Simulation summary

WFeCo2P2 (Pmn21, orthorhombic), (100) surface plane, 5.4 Å film
functional: DFT-PBE
density of states within about 0.2 eV of the Fermi level: 0.923 states/eV per atom
spin polarisation near the Fermi level: 1.15 %
largest spin moment on one atom: 1.704 μB

Mo3Sb7 (Im-3m), As substituting for Sb (7-fold site), 1 in 28
functional: DFT (LDA)
substitution energy: -0.16 eV

B1 ScN, neutral nitrogen vacancy, 32-atom cell, Sc-rich
functional: DFT-PBE
formation energy: -0.53 eV

NiZnGa4 (C2/m), (100) surface, 6.7 Å film
functional: DFT-PBEsol
remark: doubtful: the k-mesh, or the interpolation on it, may be too coarse
density of states within about 0.2 eV of the Fermi level: 0.491 states/eV per atom

Ca2SnO4 (Pbam, orthorhombic), (010) surface plane, 4.8 Å film
functional: PBE+D3(BJ)
remark: doubtful: it includes the strain energy of another functional's geometry
surface energy: 1.67 J/m²

TaAl (Cmmm)
functional: DFT-r2SCAN
density of states within about 0.2 eV of the Fermi level: 0.350 states/eV per atom
mean Fermi velocity: 5.990 10⁵ m/s

MgSn3Zn2O6 (Pm, monoclinic), neutral oxygen vacancy (next to 3 Sn and 1 Zn), 24-atom cell, from the pure elements
functional: vdW-DF-C09
remark: doubtful: it includes the strain energy of another functional's geometry
formation energy: 3.51 eV

PbSnSe2 (P4/nmm, tetragonal), (100) surface plane, 6.5 Å film
functional: DFT-PBE
calculated smallest direct gap: 0.967 eV

TiHf2NbO8 (C2/m, monoclinic), fluorine dopant on an oxygen site (next to 2 Hf and 1 Nb), 12.5% F
functional: DFT-PBEsol
remark: doubtful: the average over energy may be far from the value at the Fermi level itself, and can even change the other way
density of states within about 0.4 eV of the Fermi level: 0.357 states/eV per atom

MgO (Fm-3m, cubic), (110) surface plane, 9.0 Å film
functional: revPBE
remark: doubtful: it includes the strain energy of another functional's geometry
surface energy: 1.99 J/m²
lab value: MgO (Fm-3m): surface energy = 1.2 J/m² (single crystal, solid-vapour)

Sn3SiGe4 (P-43m)
functional: DFT-PBE
remark: doubtful
density of states within about 0.4 eV of the Fermi level: 0.064 states/eV per atom

ordered W0.5Mo0.5Al5 (P312, trigonal), neutral aluminum vacancy (site 2 of 5), 36-atom cell
functional: DFT-PBE
mean outward shift of the defect site's first shell of neighbours: -0.036 Å
largest shift of a host atom: 0.131 Å

L12 PdAu3, neutral gold vacancy, 32-atom cell
functional: DFT-PBEsol
remark: doubtful
density of states within about 0.4 eV of the Fermi level: 0.411 states/eV per atom

wurtzite GaN (P63mc), (10-10) surface, 11.0 Å film
functional: vdW-DF-cx
surface energy: 1.93 J/m²

ReMoS2Te2 (P3m1), Sb substituting for Te (next to 3 Re), 1 in 8
functional: PBE+D3(BJ)
density of states within about 0.4 eV of the Fermi level: 0.314 states/eV per atom

LiNbO3-type ZnGeO3 (R3c), (11-20) surface, 10.1 Å film
functional: PBEsol+D3
calculated band gap: 1.10 eV